Calculated properties

ωB97M-V//r2SCAN+rVV10 gives the reaction Ru(dmbd)(CO)3 → Ru(dmbd)(CO)2* + CO (Ru(dmbd)(CO)3 = tricarbonyl(2,3-dimethylbutadiene)ruthenium) on 2×1 reconstruction of Si(100) with one OH and one H coadsorbed on each dimer and OH at the same end of every dimer in a row (supercell area of 1.18 nm²) (remark: not checked against measurements) an energy change of reaction from isolated reactants to adsorbed products of 0.48 eV, a reaction energy between isolated reactants and isolated products of 0.55 eV and a desorption energy E_des of the gas-phase product of 0.07 eV. r2SCAN+rVV10 predicts that the reaction [C2H5S]* + Mo(CO)6 → [C2H5S]Mo(CO)5* + CO at a full inhibitor layer of ethanethiol (bound by EtSH → C2H5S* + ½ H2; 5.0 per nm²), less one molecule per cell, on TiN (100), bare (supercell area of 1.78 nm²) (remark: not checked against measurements; other bonds change too) has an energy change of reaction from isolated reactants to adsorbed products of 0.05 eV and a reaction energy between isolated reactants and isolated products of -0.45 eV. r2SCAN+rVV10 predicts that the reaction MoH(C5H5)2* + H2 → MoH2(C5H5)* + CpH on β-Si3N4(0001) with 6.0 OH and 6.0 NH per nm², carrying the product of O-H* + MoCp2H2 → O-MoH(C5H5)2* + H2 (supercell area of 1.50 nm²) (remark: not checked against measurements; the gaseous product is hardly bound there; the slab has a lower form) has an energy change of reaction from isolated reactants to adsorbed products of 2.05 eV. HSE06-D3(BJ)//r2SCAN+rVV10 gives the reaction O-H* + Ru(acac)2(CO)2 → O-Ru(acac)(CO)2* + Hacac (Ru(acac)2(CO)2 = bis(acetylacetonato)dicarbonylruthenium) on amorphous Al2O3 with 7.2 OH/nm² (supercell area of 2.22 nm²) (remark: not checked against measurements; one patch of a glass that a learned potential made; the slab has a lower form) an energy change of reaction from isolated reactants to adsorbed products of -0.64 eV, a reaction energy between isolated reactants and isolated products of 0.79 eV and a desorption energy E_des of the gas-phase product of 1.43 eV. rev-vdW-DF2//r2SCAN+rVV10 predicts that the reaction O-H* + MoCl5 → O-MoCl4* + HCl at a full inhibitor layer of acetic acid (bound by AcOH + OH* → C2H3O2* + H2O; 3.4 per nm²) on amorphous WO3 with 4.1 × 10¹⁴ OH/cm² (model of W native oxide) (supercell area of 1.46 nm²) (remark: not checked against measurements; a product has no bond to the surface, and might desorb; a surface atom is drawn up, over an unknown barrier; may be too low, as electrons probably enter the slab's coarsely sampled conduction band; one patch of a glass that a learned potential made) has an energy change of reaction from isolated reactants to adsorbed products of -0.73 eV and a reaction energy between isolated reactants and isolated products of -0.38 eV. HSE06-D3(BJ)//r2SCAN+rVV10 predicts that the reaction Ru(PhEt)(Et-chd·H)* + H2 → RuH(PhEt)(Et-chd·H)* + H* (with that H on an atom that held the fragment) on amorphous HfO2 (6.7 OH/nm²) after the reaction O-H* + Ru(PhEt)(Et-chd) → O-Ru(PhEt)(Et-chd·H)* (supercell area of 1.19 nm²) (remark: not checked against measurements; one patch of a glass that a learned potential made; the precursor's own reaction is doubtful) has an energy change of reaction from isolated reactants to adsorbed products of 0.83 eV. r2SCAN+rVV10 gives the reaction Cu(dmap)2 → Cu(dmap)* + dmap* (Cu(dmap)2 = bis(1-dimethylamino-2-propoxo)copper) on bare Cu(111) (1.48 nm² cell) (remark: not checked against measurements) a reaction energy with the products still adsorbed and the surface annealed, referenced to the separated reactants of -3.13 eV. optB88-vdW//r2SCAN+rVV10 predicts that the reaction Hf(MeCp)2Me(OMe) → C14H19HfO* + H* (by C-H scission; Hf(MeCp)2Me(OMe) = methoxo(methyl)bis(methylcyclopentadienyl)hafnium) on H-covered Ru(0001) (1 ML, fcc sites) (supercell area of 1.01 nm²) (remark: not checked against measurements) has a reaction energy with the products still adsorbed and the surface annealed, referenced to the separated reactants of 0.31 eV. ωB97M-V//r2SCAN+rVV10 predicts that the reaction O-[C3H9Si]* + Al(iBu)3 → O-Al(iBu)2* + [C3H9Si]iBu (Al(iBu)3 = triisobutylaluminium) at a full inhibitor layer of (dimethylamino)trimethylsilane (bound by SiMe3(NMe2) + H* → SiC3H9* + C2H7N; 2.8 per nm²) on amorphous SiO2 with 4.1 OH per nm² (1.45 nm² cell) (remark: not checked against measurements; one patch of a glass that a learned potential made; the slab has a lower form) has an energy change of reaction from isolated reactants to adsorbed products of -0.90 eV and a reaction energy between isolated reactants and isolated products of -0.63 eV. optB88-vdW//r2SCAN+rVV10 gives the reaction MoCl5 → MoCl4* + Cl* at a full inhibitor layer of butanethiol (bound by BuSH → C4H9S* + H*; 3.6 per nm²) on CoSi2(111) (bare, Si-Co-Si termination) (supercell area of 1.10 nm²) (remark: not checked against measurements; a product has no bond to the surface, and might desorb) an energy change of reaction from isolated reactants to adsorbed products of -1.65 eV. optB88-vdW//r2SCAN+rVV10 gives the reaction Hf(NMe2)4 → C8H23HfN4* + H* (by C-H scission, on the surface's metal atoms; Hf(NMe2)4 = tetrakis(dimethylamido)hafnium) on bare cubic-phase TaN(100) with a distortion (supercell area of 1.54 nm²) (remark: not checked against measurements; a structure isn't fully relaxed; its electronic state is in doubt; the ideal slab's distortion is peculiar to this cell) a reaction energy with the products still adsorbed and the surface annealed, referenced to the separated reactants of -4.10 eV. rev-vdW-DF2//r2SCAN+rVV10 predicts that the reaction MoO2Cl2 → MoO2Cl2* (between the inhibitors) at a full inhibitor layer of butanethiol (bound by BuSH → C4H9S* + ½ H2; 6.1 per nm²), less one molecule per cell, on clean W(110) surface (supercell area of 1.48 nm²) (remark: not checked against measurements; its electronic state is in doubt; the inhibitors move aside, over an unknown barrier; the reference layer relaxed to a lower form) has an energy change of reaction from isolated reactants to adsorbed products of -3.99 eV. optB88-vdW//r2SCAN+rVV10 gives the reaction Mo(C6H6)* + H2 → Mo(H2)* + C6H6 (with the co-reactant's H-H bond parted) on amorphous TiO2 surface with 4.1 OH groups per nm² after chemisorption of Mo(C6H6)2 as Mo(C6H6)* with elimination of C6H6 (supercell area of 1.46 nm²) (remark: not checked against measurements; one patch of a glass that a learned potential made; the precursor's own reaction is doubtful) a reaction energy between isolated reactants and isolated products of 1.30 eV. optB88-vdW//r2SCAN+rVV10 gives the reaction Ru(EtCp)2 → Ru(EtCp)* + EtCp* (Ru(EtCp)2 = bis(ethylcyclopentadienyl)ruthenium) on TiC (100), bare (supercell area of 1.21 nm²) (remark: not checked against measurements) a reaction energy with the products still adsorbed and the surface annealed, referenced to the separated reactants of -0.90 eV. rev-vdW-DF2//r2SCAN+rVV10 predicts that the reaction O-H* + Ru(PhEt)(Et-chd) → O-Ru(PhEt)(Et-chd·H)* (Ru(PhEt)(Et-chd) = (1-ethyl-1,4-cyclohexadiene)(ethylbenzene)ruthenium) on amorphous MoO3 with 4.1 OH/nm² (model of the native oxide on Mo) (supercell area of 1.46 nm²) (remark: not checked against measurements; one patch of a glass that a learned potential made) has a reaction energy with the products still adsorbed and the surface annealed, referenced to the separated reactants of -1.50 eV. r2SCAN+rVV10 predicts that the reaction MoO2Cl2 → MoOCl* + O* + Cl* (in which further bonds part too) on bare WC(0001), ending in W (0.88 nm² cell) (remark: not checked against measurements; other bonds change too) has a reaction energy with the products still adsorbed and the surface annealed, referenced to the separated reactants of -5.93 eV. optB88-vdW//r2SCAN+rVV10 predicts that the reaction Ru(PhEt)(Et-chd·H)* + H2 → RuH(PhEt)(Et-chd·H)* + H* (with that H on an atom that held the fragment) on hydroxylated monoclinic ZrO2(-111), with 4.5 bridging OH per nm², carrying the product of O-H* + Ru(PhEt)(Et-chd) → O-Ru(PhEt)(Et-chd·H)* (supercell area of 1.33 nm²) (remark: not checked against measurements; the reference surface relaxed to a lower form; the surface rearranged as it relaxed) has a reaction energy with the products still adsorbed and the surface annealed, referenced to the separated reactants of -0.15 eV. rev-vdW-DF2//r2SCAN+rVV10 predicts that the reaction O-[C5H13O2Si]* + MoCl5 → O-MoCl4* + [C5H13O2Si]Cl at a full inhibitor layer of trimethoxy(propyl)silane (bound by Si(nPr)(OMe)3 + H* → SiC5H13O2* + CH4O; 1.6 per nm²), less one molecule per cell, on amorphous Ta2O5 with 4.7 OH per nm² (1.27 nm² cell) (remark: not checked against measurements; one patch of a glass that a learned potential made; other bonds change too; the slab has a lower form) has an energy change of reaction from isolated reactants to adsorbed products of -0.75 eV and a reaction energy between isolated reactants and isolated products of 0.13 eV. HSE06-D3(BJ)//r2SCAN+rVV10 predicts that the reaction O-H* + RuCp2 → O-Ru(C5H5)* + CpH (RuCp2 = bis(cyclopentadienyl)ruthenium) on OH-passivated 4H-SiC(0001) (one Si–OH bond per topmost Si) (supercell area of 0.98 nm²) (remark: not checked against measurements; on the hexagonally stacked one of this polytype's two terraces) has an energy change of reaction from isolated reactants to adsorbed products of 1.19 eV, a reaction energy between isolated reactants and isolated products of 1.61 eV and a desorption energy E_des of the gas-phase product of 0.41 eV.